DFT results

## Ga-Zn-O in the amorphous phase (Ga:Zn at. ratio 1:5), Zn atom (with a share of the trapped electrons; neighbours O at 1.79, 1.83 and 2.50 Å; nearest metal Zn at 2.81 Å; 2.21 Å from the defect) at an O vacancy (charge 0; the missing O was bonded to 1 Ga and 2 Zn; nearest metals Ga at 1.5 Å, Zn at 1.5 Å, Zn at 2.2 Å, Zn at 3.2 Å and Zn at 3.6 Å)
r²SCAN results
remark: not checked against measurements; a learned potential made the glass; with the core hole its sign may differ
initial-state Zn 1s core-level shift (CLS) from the mean Zn binding energy in the defect-free film: 1.26 eV
initial-state ΔBE(Zn 1s) vs. the same atom without the defect: 1.41 eV

## In-Zn-O in the amorphous phase (In:Zn at. ratio 1:2), Zn atom (bonded to 4 O; 3.31 Å from the defect) at an O vacancy with one H 2.9 Å away (charge -1; as H on metal; the missing O was bonded to 4 Zn; the metals nearest to the vacant site are Zn at 1.5 Å, Zn at 1.6 Å, Zn at 1.8 Å, Zn at 2.3 Å and Zn at 3.2 Å)
r²SCAN results
remark: not checked against measurements; a learned potential made the glass; it may ionize in a larger cell; metals trap two of the electrons, and in HSE06 such forms are almost never as stable as charge +1; without the cell's charged background, about 0.2 eV higher per unit of positive charge; with the core hole its sign may differ
initial-state Zn 1s core-level shift (CLS) from the mean Zn binding energy in the defect-free film: -0.07 eV
initial-state ΔBE(Zn 1s) vs. the same atom without the defect: 0.09 eV

## Ga-Zn-O in the amorphous phase (Ga:Zn at. ratio 2:1), Zn atom (bonded to 4 O; 2.34 Å from the defect) at interstitial H (charge -1; as a hydroxyl; nearest metals Zn at 2.3 Å, Ga at 2.4 Å, Ga at 2.5 Å, Ga at 2.7 Å and Ga at 2.8 Å)
r²SCAN results
remark: not checked against measurements; a learned potential made the glass; metals trap two of the electrons; includes a lasting rearrangement of the glass; without the cell's charged background, about 0.2 eV higher per unit of positive charge; with the core hole its sign may differ
initial-state Zn 1s core-level shift (CLS) from the mean Zn binding energy in the defect-free film: 0.38 eV
initial-state ΔBE(Zn 1s) vs. the same atom without the defect: 0.55 eV

## In-Ga-Zn oxide (amorphous, 1:3:2 metal atomic ratio), Zn atom (bonded to 4 O; 2.81 Å from the defect) at an O vacancy (charge +2; the missing O was bonded to 2 Ga; nearest metals Ga at 1.6 Å, Ga at 2.7 Å, Zn at 2.8 Å, Ga at 3.1 Å and In at 3.5 Å)
r²SCAN results
remark: not checked against measurements; a learned potential made the glass; includes a lasting rearrangement of the glass; without the cell's charged background, about 0.2 eV higher per unit of positive charge; with the core hole its sign may differ
initial-state Zn 1s core-level shift (CLS) from the mean Zn binding energy in the defect-free film: 0.28 eV
initial-state ΔBE(Zn 1s) vs. the same atom without the defect: 0.26 eV

## amorphous InGaZnO4 quenched at 270 K/ps, Zn atom (bonded to 4 O and 1 H; to 4 O without the defect; 1.88 Å from the defect) at an O vacancy with one H 2.1 Å away (charge -1; as H on metal; the missing O was bonded to 1 Ga and 3 Zn; the metals nearest to the vacant site are Ga at 1.7 Å, Zn at 1.8 Å, Zn at 2.0 Å, Zn at 2.6 Å and Zn at 2.7 Å)
r²SCAN results
remark: not checked against measurements; a learned potential made the glass; it may ionize in a larger cell; metals trap two of the electrons, and in HSE06 such forms are almost never as stable as charge +1; includes a lasting rearrangement of the glass; without the cell's charged background, about 0.2 eV higher per unit of positive charge; with the core hole its sign may differ
initial-state Zn 1s core-level shift (CLS) from the mean Zn binding energy in the defect-free film: -0.05 eV
initial-state ΔBE(Zn 1s) vs. the same atom without the defect: -0.04 eV

## In-Ga-Zn oxide (amorphous, 1:3:6 metal atomic ratio), Zn atom (bonded to 4 O; 2.65 Å from the defect) at interstitial H (charge +1; as a hydroxyl; nearest metals Zn at 2.4 Å, Zn at 2.4 Å, Zn at 2.6 Å, Ga at 2.8 Å and Zn at 2.8 Å)
r²SCAN results
remark: not checked against measurements; a learned potential made the glass; includes a lasting rearrangement of the glass; without the cell's charged background, about 0.2 eV higher per unit of positive charge; with the core hole its sign may differ
initial-state Zn 1s core-level shift (CLS) from the mean Zn binding energy in the defect-free film: -0.03 eV
initial-state ΔBE(Zn 1s) vs. the same atom without the defect: 0.07 eV

## Ga-Zn-O in the amorphous phase (Ga:Zn at. ratio 1:2), Zn atom (bonded to 4 O; 2.49 Å from the defect) at interstitial H (charge +1; as a hydroxyl; nearest metals Zn at 2.5 Å, Zn at 2.5 Å, Zn at 2.5 Å, Zn at 2.8 Å and Zn at 2.8 Å)
r²SCAN results
remark: not checked against measurements; a learned potential made the glass; without the cell's charged background, about 0.2 eV higher per unit of positive charge; with the core hole its sign may differ
initial-state Zn 1s core-level shift (CLS) from the mean Zn binding energy in the defect-free film: 0.35 eV
initial-state ΔBE(Zn 1s) vs. the same atom without the defect: 0.11 eV

## In-Ga-Zn oxide (amorphous, 3:1:2 metal atomic ratio), Zn atom (bonded to 4 O; 2.81 Å from the defect) at an O vacancy (charge +2; the missing O was bonded to 2 In, 1 Ga and 1 Zn; nearest metals In at 2.0 Å, Ga at 2.1 Å, In at 2.6 Å, Zn at 2.8 Å and Zn at 3.2 Å)
r²SCAN results
remark: not checked against measurements; a learned potential made the glass; includes a lasting rearrangement of the glass; without the cell's charged background, about 0.2 eV higher per unit of positive charge; with the core hole its sign may differ
initial-state Zn 1s core-level shift (CLS) from the mean Zn binding energy in the defect-free film: 0.69 eV
initial-state ΔBE(Zn 1s) vs. the same atom without the defect: 0.42 eV

## In-Ga-Zn oxide (amorphous, 2:1:3 metal atomic ratio), Zn atom (neighbours O at 1.90, 1.98, 1.99 and 2.04 Å; nearest metal Zn at 2.82 Å; 2.39 Å from the defect) at an O vacancy (charge +2; the missing O was bonded to 2 In and 1 Zn; nearest metals Zn at 2.4 Å, Zn at 2.6 Å, In at 2.7 Å, In at 3.0 Å and In at 3.1 Å)
r²SCAN results
remark: not checked against measurements; a learned potential made the glass; without the cell's charged background, about 0.2 eV higher per unit of positive charge; with the core hole its sign may differ
initial-state Zn 1s core-level shift (CLS) from the mean Zn binding energy in the defect-free film: 0.84 eV
initial-state ΔBE(Zn 1s) vs. the same atom without the defect: 0.44 eV

## amorphous In-Ga-Zn oxide (In:Ga:Zn = 3:2:1), Zn atom (bonded to 5 O; 3.33 Å from the defect) at interstitial H (charge +1; as a hydroxyl; nearest metals Ga at 2.2 Å, Ga at 2.4 Å, Zn at 2.5 Å, In at 3.0 Å and In at 3.0 Å)
r²SCAN results
remark: not checked against measurements; a learned potential made the glass; without the cell's charged background, about 0.2 eV higher per unit of positive charge; with the core hole its sign may differ
initial-state Zn 1s core-level shift (CLS) from the mean Zn binding energy in the defect-free film: 0.17 eV
initial-state ΔBE(Zn 1s) vs. the same atom without the defect: 0.01 eV

## amorphous In-Ga-Zn oxide (In:Ga:Zn = 10:1:1), Zn atom (neighbours O at 2.02, 2.05, 2.07, 2.11 and 2.42 Å; H at 1.85 Å; nearest metal Ga at 2.82 Å; 1.85 Å from the defect) at interstitial H (charge -1; as H on metal; nearest metals Zn at 1.9 Å, Ga at 2.0 Å, In at 2.1 Å, In at 3.1 Å and In at 3.1 Å)
r²SCAN results
remark: not checked against measurements; a learned potential made the glass; usually not the lowest form at this charge; without the cell's charged background, about 0.2 eV higher per unit of positive charge; with the core hole its sign may differ
initial-state Zn 1s core-level shift (CLS) from the mean Zn binding energy in the defect-free film: 0.45 eV
initial-state ΔBE(Zn 1s) vs. the same atom without the defect: 0.32 eV

## amorphous Ga-Zn oxide (Ga:Zn = 1:1), Zn atom (bonded to 4 O; to 5 O without the defect; 2.39 Å from the defect) at an O vacancy holding one H (charge +1; as H on metal; the missing O was bonded to 2 Ga and 2 Zn; nearest metals Ga at 1.8 Å, Ga at 2.1 Å, Zn at 2.4 Å, Zn at 2.4 Å and Zn at 3.5 Å)
r²SCAN results
remark: not checked against measurements; a learned potential made the glass; without the cell's charged background, about 0.2 eV higher per unit of positive charge; with the core hole its sign may differ
initial-state Zn 1s core-level shift (CLS) from the mean Zn binding energy in the defect-free film: 0.21 eV
initial-state ΔBE(Zn 1s) vs. the same atom without the defect: 0.43 eV

## In-Ga-Zn oxide (amorphous, 5:1:6 metal atomic ratio), Zn atom (bonded to 4 O; 3.66 Å from the defect) at an O vacancy holding one H (charge +1; as H on metal; the missing O was bonded to 3 In and 1 Zn; nearest metals Zn at 2.0 Å, In at 2.3 Å, In at 2.4 Å, In at 2.8 Å and In at 2.8 Å)
r²SCAN results
remark: not checked against measurements; a learned potential made the glass; without the cell's charged background, about 0.2 eV higher per unit of positive charge; with the core hole its sign may differ
initial-state Zn 1s core-level shift (CLS) from the mean Zn binding energy in the defect-free film: 0.36 eV
initial-state ΔBE(Zn 1s) vs. the same atom without the defect: -0.05 eV

## In-Zn-O in the amorphous phase (In:Zn at. ratio 5:1), Zn atom (bonded to 4 O; 2.46 Å from the defect) at interstitial H (charge +1; as a hydroxyl; nearest metals Zn at 2.5 Å, Zn at 2.5 Å, In at 2.7 Å, In at 2.7 Å and In at 2.8 Å)
r²SCAN results
remark: not checked against measurements; a learned potential made the glass; without the cell's charged background, about 0.2 eV higher per unit of positive charge; with the core hole its sign may differ
initial-state Zn 1s core-level shift (CLS) from the mean Zn binding energy in the defect-free film: 0.18 eV
initial-state ΔBE(Zn 1s) vs. the same atom without the defect: 0.11 eV

## In-Ga-Zn oxide (amorphous, 2:3:1 metal atomic ratio), Zn atom (neighbours O at 1.92, 1.95, 2.15 and 2.44 Å; H at 1.65 Å; nearest metal In at 3.03 Å; 1.65 Å from the defect) at interstitial H (charge -1; as H on metal; nearest metals Zn at 1.6 Å, Ga at 1.7 Å, Ga at 3.2 Å, Ga at 3.5 Å and Zn at 3.6 Å)
r²SCAN results
remark: not checked against measurements; a learned potential made the glass; usually not the lowest form at this charge; without the cell's charged background, about 0.2 eV higher per unit of positive charge; with the core hole its sign may differ
initial-state Zn 1s core-level shift (CLS) from the mean Zn binding energy in the defect-free film: 0.07 eV
initial-state ΔBE(Zn 1s) vs. the same atom without the defect: -0.14 eV

## In-Zn-O in the amorphous phase (In:Zn at. ratio 1:5), Zn atom (neighbours O at 1.89 and 1.98 Å; H at 1.66 and 1.80 Å; nearest metal Zn at 2.72 Å; 1.66 Å from the defect) at an O vacancy holding two H (charge 0; as two H on metals; the missing O was bonded to 4 Zn; nearest metals Zn at 1.7 Å, Zn at 2.0 Å, Zn at 2.1 Å, Zn at 2.6 Å and In at 3.1 Å)
r²SCAN results
remark: not checked against measurements; a learned potential made the glass; with the core hole its sign may differ
initial-state Zn 1s core-level shift (CLS) from the mean Zn binding energy in the defect-free film: 1.11 eV
initial-state ΔBE(Zn 1s) vs. the same atom without the defect: 1.06 eV